Calculated properties

[LDA] m-HfO2 (space group P21/c) with substitutional Gd at 6.25% and Si at 3.12% of cation sites plus charge-compensating vacancies at 1.56% of O sites, fully relaxed, single Hf29Gd2SiO63 SQS (remark: not checked against measurements): shortest edge of the pseudocubic cell = 5.072 Å, middle edge of the pseudocubic cell = 5.146 Å, longest edge of the pseudocubic cell = 5.250 Å
[HSE06-D3(BJ)//r2SCAN+rVV10] Si(111), with one F on each top Si atom, etch step (*Si)SiF3 → *SiF + SiF2(g) (SiF2 leaving; once the site has reacted with 2 F2), 1.15 nm² cell (remark: r2SCAN+rVV10 missed its lab check on desorption; an adsorbed atom starts beneath the surface): reaction energy (to the separated products) = 1.93 eV, desorption energy of the gaseous product = 0.40 eV
[r2SCAN+rVV10] a-SiO2 (4.1 OH/nm²), reaction O-H* + HfCp(NMe2)3 → O-Hf(C5H5)(NMe2)2* + HNMe2 (HfCp(NMe2)3 = (cyclopentadienyl)tris(dimethylamido)hafnium) at a full inhibitor layer of (dimethylamino)trimethylsilane (bound by SiMe3(NMe2) + H* → SiC3H9* + C2H7N; 2.8 per nm²), 1.45 nm² periodic slab model (remark: not checked against measurements; one patch of a glass that a learned potential made; the slab has a lower form): reaction energy (from the separated reactants to the separated products) = 0.58 eV
[transition-state theory on r2SCAN+rVV10] clean Ru(0001), (1-ethyl-1,4-cyclohexadiene)(ethylbenzene)ruthenium adsorbed on a full inhibitor layer of (dimethylamino)trimethylsilane (bound by SiMe3(NMe2) → SiC5H14N* + ½ H2; 1.9 per nm²), supercell area 1.57 nm², p_gas = 10 Pa (remark: not checked against measurements; with estimated vibrations): log10 of the equilibrium fractional coverage by the intact molecule, ignoring reactions (250 °C) = -12.8
[r2SCAN+rVV10] fluorinated wurtzite ZnO(10-10) with 11.9 F/nm², ligand transfer F* + Sn(acac)2 → acac* + SnF(acac), which hands acac to a top Zn atom (originally bonded to 4 F and 1 O), in-plane supercell area: 1.34 nm2 (remark: the product has a lower form; the surface is metastable, as it has a lower form): length of the new O-Zn bond in the product = 2.00 Å
[a collision-limit estimate on CCSD(T)//PBE0-D3(BJ)] gas-phase reaction SiH2(NHMe2) → SiH2 + HNMe2 (remark: not checked against measurements): log10 of an upper bound on the high-pressure rate constant in s⁻¹ (200 °C) = 2.7, log10 of an upper bound on the high-pressure rate constant in s⁻¹ (300 °C) = 5.4, log10 of an upper bound on the high-pressure rate constant in s⁻¹ (400 °C) = 7.2
[r2SCAN ΔSCF on r2SCAN+rVV10 geometries] hydroxylated monoclinic HfO2(-111) surface (2.3 terminal OH/nm², 2.3 bridging OH/nm²), Cl atom (in Cl4Ta; bonded to Ta, and to Hf of the surface; Cl-Ta 2.44 Å, Cl-surface Hf 2.81 Å) of the adsorbed product of the step O-H* + TaCl5 → O-TaCl4* + HCl, surface coverage 0.76 nm⁻² (remark: its lab check passed, but had no case like this; the product may have lower forms): core-level Cl 2p3/2 binding energy (from the vacuum level of the adsorbate-free surface, calibrated to one measured line) = 203.72 eV
[LAK on r2SCAN geometries] amorphous In-Ga mixed oxide with a molar In-to-Ga ratio of 3:1, In atom (bonded to 5 O at 2.03 to 2.31 Å), defect-free, melt-quenched sample 4 (remark: such values missed their lab check, which had only other elements; a learned potential made the glass): quadrupole coupling C_Q of ¹¹⁵In = 269 MHz